When PdP3 in Im-3 is calculated with rev-vdW-DF2, the nearest-neighbor P-P distance is 2.226 Å and the closest P-Pd contact is 2.439 Å.